- Mg8Rh in I4/mmm: DFT-r2SCAN absorption of a small sphere in water (400 to 700 nm) 11 μm²/μm³, absorption of a small sphere in water (700 to 1350 nm) 3.5 μm²/μm³
- SnCdRb<sub>2</sub>Te<sub>4</sub> in I-42m, no. 121: DFT-HSE06 calculated band gap 1.51 eV
- ordered ScSe<sub>0.5</sub>S<sub>0.5</sub> in R-3m, no. 166: DFT-r2SCAN (remark: metallic, and in good metals electrons carry most of the heat) electronic thermal conductivity by Wiedemann Franz at 300 K 15 W/(m K), bulk over shear modulus 1.87, longitudinal sound speed 6.11 km/s, transverse sound speed 3.42 km/s, mean sound speed 3.81 km/s, Debye temperature 424 K, minimum lattice thermal conductivity 1.0 W/(m K)
- VCa<sub>3</sub>N<sub>3</sub> in Cmcm, no. 63: DFT-HSE06 calculated least direct gap 1.89 eV, calculated band gap with spin-orbit coupling 1.89 eV
- SrNa<sub>6</sub>I<sub>8</sub> in Fm-3m, no. 225: DFT-HSE06 calculated least direct gap 4.78 eV, calculated band gap with spin-orbit coupling 4.41 eV, calculated least direct gap with spin-orbit coupling 4.41 eV
- Cs3SbBr6 in P42/m: r2SCAN+rVV10 volume 37.8 Å³ per atom
- Zn<sub>8</sub>Ag<sub>2</sub>Ir in Immm, no. 71: DFT-r2SCAN states at Fermi level with spin-orbit coupling 0.26 per eV per atom
- CuNaPO<sub>4</sub> in P2<sub>1</sub>/c, no. 14: DFT-r2SCAN mean electron mass 12.00 electron masses
- FeTaSi in P-62m, no. 189: DFT-r2SCAN Curie Weiss temperature -218 K
- RhLi<sub>3</sub>F<sub>6</sub> in R-3, no. 148: r2SCAN shifted to the HSE06 gap refractive index at 589 nm (across c) 1.56, refractive index at 589 nm (along c) 1.57
- VOF<sub>2</sub> in P1, no. 1: r2SCAN+U energy of formation -2.85 eV per atom
- IrFeKO<sub>6</sub> in C2, no. 5: r2SCAN+U largest spin moment within a sphere 3.19 μB
- NbCoCs<sub>2</sub>S<sub>4</sub> in P-1, no. 2: r2SCAN+rVV10 calculated band gap 1.04 eV
- CuRhLaSi<sub>2</sub> in I-4m2, no. 119: DFT-r2SCAN absorption of a small sphere in water (400 to 700 nm) 21 μm²/μm³, absorption of a small sphere in water (700 to 1350 nm) 7.6 μm²/μm³
- Sn<sub>7</sub>Rh<sub>2</sub>Sr<sub>3</sub> in Cmmm, no. 65: DFT-r2SCAN interband ε2 (3 eV) 13, interband ε2 (5 eV) 6.4
- MgGdB<sub>5</sub>O<sub>10</sub> in P2<sub>1</sub>/c, no. 14: DFT-r2SCAN quadrupole coupling size (Mg) 8.14 MHz, highest NQR line (Mg) 2.38 MHz
- Be<sub>2</sub>Mn in P6<sub>3</sub>/mmc, no. 194: DFT-r2SCAN states at the Fermi level 0.19 per eV per atom
- Tc<sub>2</sub>La<sub>5</sub>O<sub>12</sub> in C2/m, no. 12: DFT-r2SCAN nearest neighbours (Tc–O) 1.95 Å, nearest neighbours (La–O) 2.41 Å
- Sc<sub>4</sub>SiCBi in Cmcm, no. 63: DFT-r2SCAN permittivity at 633 nm (ε1) 9.5, permittivity at 633 nm (ε2) 15
- LaZnZr2N4 in Cmcm: DFT-r2SCAN nearest neighbours (Zn–N) 1.97 Å, nearest neighbours (Zr–N) 2.10 Å, nearest neighbours (La–N) 2.53 Å
- Fe<sub>5</sub>Sc<sub>2</sub>C<sub>4</sub> in Fmmm, no. 69: DFT-r2SCAN absorption of a small sphere in water (400 to 700 nm) 13 μm²/μm³, absorption of a small sphere in water (700 to 1350 nm) 5.2 μm²/μm³
- Sr3CoRu2O9 in P-3m1: r2SCAN+U hole mass (in the ab plane) 3.2 m_e, hole mass (along c) 3.9 m_e
- Ga<sub>2</sub>CoCa<sub>2</sub> in C2/m, no. 12: DFT-r2SCAN energy of formation -0.33 eV per atom
- GaCs<sub>3</sub>Se<sub>3</sub> in C2/m, no. 12: r2SCAN+rVV10 nearest neighbours (Ga–Se) 2.38 Å, nearest neighbours (Cs–Se) 3.49 Å